First-principles data

In2PtRhTi2 (space group P-6m2) | HSE06 hybrid DFT | computed band gap 0.0 eV